First-principles data

trigonal CsRb2Sb2Br9 (space group P-3m1); r2SCAN+rVV10; V/N 35.9 Å3/atom